First-principles data

| compound | symmetry | functional | result |
|---|---|---|---|
| Mo₂SrBa₃O₉ | P3̄m1, trigonal | r2SCAN+U | nearest neighbours (Mo–O) 1.88 Å; nearest neighbours (Sr–O) 2.39 Å; nearest neighbours (Ba–O) 2.82 Å |
| GaIn₂Pd₈ | Immm, orthorhombic | DFT-r2SCAN | nearest neighbours (Pd–Ga) 2.44 Å; nearest neighbours (Pd–In) 2.72 Å; nearest neighbours (Pd–Pd) 2.77 Å |
| KLaUS4 | Imma | r2SCAN+rVV10 | nearest neighbours (U–S) 2.69 Å; nearest neighbours (La–S) 2.89 Å; nearest neighbours (K–S) 2.98 Å |
| AlCrRh₂ | Fm3̄m, cubic | DFT-r2SCAN | nearest neighbours (Rh–Al) 2.60 Å; nearest neighbours (Rh–Cr) 2.60 Å |
| Cd₂K₂Ge₂O₇ | P3̄1m, trigonal | DFT-r2SCAN | nearest neighbours (Ge–O) 1.75 Å; nearest neighbours (Cd–O) 2.32 Å; nearest neighbours (K–O) 2.86 Å |
| KBiGeO4 | P21/m | DFT-r2SCAN | nearest neighbours (Ge–O) 1.73 Å; nearest neighbours (Bi–O) 2.14 Å; nearest neighbours (K–O) 2.63 Å |
| Cs3Rb2NaCl6 | C2/m | r2SCAN+rVV10 | nearest neighbours (Na–Cl) 2.95 Å; nearest neighbours (Rb–Cl) 3.24 Å; nearest neighbours (Cs–Cl) 3.37 Å |
| C₃₀H₂₆F₈S₂ | P1̄, triclinic | r2SCAN+rVV10 | nearest neighbours (C–H) 1.08 Å; nearest neighbours (C–F) 1.33 Å; nearest neighbours (C–C) 1.38 Å; nearest neighbours (C–S) 1.72 Å |
| AuPd₅Ti₂ | Pbam, orthorhombic | DFT-r2SCAN | nearest neighbours (Ti–Pd) 2.71 Å; nearest neighbours (Pd–Pd) 2.76 Å; nearest neighbours (Pd–Au) 2.77 Å |
| Ti5Ru3 | P4/mmm | DFT-r2SCAN | nearest neighbours (Ti–Ru) 2.64 Å |
| ScMgRhPt | F-43m | DFT-r2SCAN | nearest neighbours (Mg–Rh) 2.75 Å; nearest neighbours (Sc–Pt) 2.75 Å; nearest neighbours (Sc–Rh) 2.75 Å |
| Mo₂WNb₃ | Imma, orthorhombic | DFT-r2SCAN | nearest neighbours (Nb–Mo) 2.78 Å; nearest neighbours (Nb–W) 2.79 Å |
| VZnSiO₅ | P1̄, triclinic | r2SCAN+U | nearest neighbours (Si–O) 1.62 Å; nearest neighbours (V–O) 1.80 Å; nearest neighbours (Zn–O) 1.92 Å |
| SrNbO2N | Ima2 | DFT-r2SCAN | nearest neighbours (Nb–O) 1.94 Å; nearest neighbours (Nb–N) 1.96 Å; nearest neighbours (Sr–O) 2.57 Å |
| NpNa₃S₄ | P2/c, monoclinic | DFT-r2SCAN | nearest neighbours (Np–S) 2.55 Å; nearest neighbours (Na–S) 2.79 Å |
| (NH4)2VOF4 | Pna21 | r2SCAN+U+rVV10 | nearest neighbours (N–H) 1.02 Å; nearest neighbours (V–O) 1.62 Å; nearest neighbours (H–F) 1.71 Å; nearest neighbours (V–F) 1.90 Å |
| KPSe2S | Immm | r2SCAN+rVV10 | nearest neighbours (P–Se) 2.13 Å; nearest neighbours (P–S) 2.15 Å; nearest neighbours (K–Se) 3.51 Å |
| GaZr₄Ge | I422, tetragonal | DFT-r2SCAN | nearest neighbours (Ga–Ge) 2.71 Å; nearest neighbours (Zr–Ga) 2.87 Å |
| KSrTaS4 | P21/m | r2SCAN+rVV10 | nearest neighbours (Ta–S) 2.27 Å; nearest neighbours (Sr–S) 3.01 Å; nearest neighbours (K–S) 3.19 Å |
| Ga₃InMg | P2₁/c, monoclinic | DFT-r2SCAN | nearest neighbours (Ga–Ga) 2.59 Å; nearest neighbours (Mg–Ga) 2.78 Å; nearest neighbours (In–Ga) 2.86 Å |
| VCs₂Cl₄F₂ | C2/m, monoclinic | r2SCAN+U+rVV10 | nearest neighbours (V–F) 1.78 Å; nearest neighbours (V–Cl) 2.35 Å; nearest neighbours (Cs–F) 3.14 Å |
| PuZnAcO₆ | P312, trigonal | DFT-r2SCAN | nearest neighbours (Pu–O) 2.00 Å; nearest neighbours (Zn–O) 2.11 Å; nearest neighbours (Ac–O) 2.52 Å |
| PdSc₂Ge₃ | Cm, monoclinic | DFT-r2SCAN | nearest neighbours (Pd–Ge) 2.46 Å; nearest neighbours (Sc–Ge) 2.81 Å |
| CuPd₄Sb | C2/m, monoclinic | DFT-r2SCAN | nearest neighbours (Pd–Cu) 2.71 Å; nearest neighbours (Pd–Pd) 2.75 Å; nearest neighbours (Pd–Sb) 2.75 Å |